First-principles data

Al3PAs2 in Cm by GGA-PBE => theoretical widest gap near the Fermi level 1.446 eV, theoretical gap between filled and empty levels 1.446 eV
MgZn3S2Se2 in P3m1, neutral Zn on the Mg site, 32-atom cell by r²SCAN => theoretical widest gap near the Fermi level 2.065 eV, theoretical gap between filled and empty levels 2.065 eV
Al2AsSb in R3m, neutral As-on-Sb antisite, 28-atom cell by r²SCAN => theoretical widest gap near the Fermi level 1.079 eV, theoretical gap between filled and empty levels 1.079 eV
Cd6ZnS7 in R3, neutral S vacancy (site 1 of 3), 28-atom cell by PBEsol0 => theoretical widest gap near the Fermi level 3.587 eV, theoretical gap between filled and empty levels 3.587 eV